DFT results

Compound; Symmetry; Case; Method; Remark; Result
Hf6MnAsP; P-6, no. 174; no spin; PBEsol; doubtful; total energy relative to the ferromagnetically initialized calculation 21.98 meV per Mn atom
IrNi4Ag; P3m1; -; r²SCAN; -; "elastic stiffness constant C13 110.5 GPa; elastic stiffness constant C33 293.9 GPa; elastic stiffness constant C44 46.63 GPa; largest local magnetic moment (spin contribution) 0.902 Bohr magnetons; ν (Hill average) 0.336; polycrystalline longitudinal sound velocity 4.905 km/s"